Computed values

1. La3Ga3Al8 (Immm), Sn substituting for Ga (10-fold site), 1 in 9: MACE-MPA-0 (machine-learned potential) ΔE_sub 0.3 eV
2. (0001)-oriented rhombohedral Mg8ScPt6 surface (R-3), 10.8 Å film: r²SCAN work function 3.3 eV
3. cubic RuRhZnSn (F-43m), Sn_Rh (q = 0), 32-atom cell: HSE06 DOS within ~0.4 eV of E_F 0.183 states/eV per atom
4. (11-20)-oriented hexagonal Ti4NiGaN2 surface (P-6m2), 7.4 Å film: PBEsol E_surf 2.2 J m-2
5. Tl2Fe3S4 (Ibam): PBEsol DOS within ~0.4 eV of E_F 0.713 states/eV per atom
6. Pd3Ag8 (C2/m), (001) surface, 9.8 Å film: r²SCAN work function 4.4 eV
7. (010)-oriented monoclinic Pd5Al6 surface (C2/m), 12.6 Å film: r2SCAN+rVV10 DOS within ~0.2 eV of E_F 0.323 states/eV per atom
8. CdHg4SSe4 (I-4m2), (100) surface, 8.6 Å film: LDA valence band maximum below the vacuum level 5.5 eV